A 2D sheet of ordered WTe₁.₂₅Se₀.₇₅ was studied in HSE06 hybrid DFT (remark: doubtful: it includes the strain energy of another functional's geometry), where its mixing enthalpy ΔH_mix with respect to WTe₂ and WSe₂ in the same 2D structure equals -0.293 meV per atom.